DFT results

GW (G₀W₀@PBE) run on Si3GeSn2 (space group I-4m2), under an applied pressure of 2 GPa finished: calculated energy band gap = 0.77 eV
DFT-LDA run on GeSi2 (space group Cm) finished: calculated energy band gap = 0.45 eV
rVV10 run on Ge2Sc2Te5 (space group P-3m1) finished: calculated energy band gap = 0.72 eV
r2SCAN+rVV10 run on body-centered cubic nickel finished: calculated energy band gap = 0.00 eV; vs expt.: Ni (phase not stated): band gap = 0 eV (a metal, no gap)
PBE0@PBE run on vacancy-ordered double perovskite cesium tin(IV) bromide (space group Fm-3m) finished: calculated energy band gap = 3.13 eV
HSE06@PBE run on ordered CdSe0.5Te0.5 (space group P-4m2), (001) biaxial strain, ε = -2.4% finished: calculated energy band gap = 1.16 eV
PBEsol0 run on Sn4Ge2Se3Te3 (space group P2/m), under an applied pressure of 4 GPa finished: calculated energy band gap = 0.00 eV
DFT (PBEsol) run on TiNbCAs (space group R3m) finished: calculated energy band gap = 0.00 eV
GW (G₀W₀@PBE) run on w-BN (space group P63mc), +3% uniaxial strain along [0001] finished: calculated energy band gap = 6.83 eV; vs expt.: unstrained BN (hexagonal, P63/mmc): band gap = 6.0 eV (direct)
PBE+D3(BJ) run on Sn2PtS5Se (space group P3m1), -1% uniaxial strain along [0001] finished: calculated energy band gap = 0.41 eV
HSE06@PBE run on SrPb2TeO6 (space group Fm-3m) finished: calculated energy band gap = 3.54 eV
HSE06@PBE run on ordered Sn0.5Si0.5O2 (space group C2/m), (100) biaxial strain, ε = +2% finished: calculated energy band gap = 4.54 eV